DFT results

Compound, Symmetry, System, Method, Mean outward shift of the defect site's first shell of neighbours [Å], Largest shift of a host atom [Å]
A15 Mo₃Ga, -, "neutral point defect Mo_Ga, 32-atom simulation cell", PBE, 0.012, 0.025
Al₄P₃As, Amm2, "neutral point defect V_P (site 1 of 2), 32-atom simulation cell", r²SCAN, -0.132, 0.603
In₂Ga₃PAs₄, Cm, "neutral point defect V_Ga (site 1 of 3), 30-atom simulation cell", PBEsol, -0.241, 0.307
theta-aluminum oxide, -, "neutral point defect V_Al (4-fold site), 30-atom simulation cell", PBEsol, 0.099, 0.138
Ta₂Si₃C₅, R3m, "neutral point defect V_C (site 2 of 5), 40-atom simulation cell", PBEsol, -0.038, 0.374
Si₂GeSn, Pmm2, "neutral point defect V_Sn, biaxially strained by +2% in the (001) plane (tetragonal {001}), cell of 32 atoms", LDA, -0.419, 0.554
Ga₂CO, P3m1, "neutral point defect V_C, 36-atom simulation cell", PBEsol, 0.087, 0.407
Cu3Au-type Cu₃Pt, -, "neutral point defect V_Pt, 32-atom simulation cell", PBEsol, -0.045, 0.045
CuPt-ordered Ga2PAs, R3m, "neutral Ga-on-P antisite, 28-atom cell", PBEsol, 0.052, 0.088
RhIrO₄, Cmmm, "neutral point defect V_Ir, 24-atom simulation cell", PBE, 0.096, 0.126
Ga₂TeSe, R3m, "neutral point defect V_Ga (next to 1 Ga and 3 Te), 28-atom simulation cell", PBE+D3(BJ), -0.670, 1.460
TaSiC2, P3m1, "neutral Si vacancy (site 4 of 4), 48-atom cell", PBEsol, 0.287, 0.337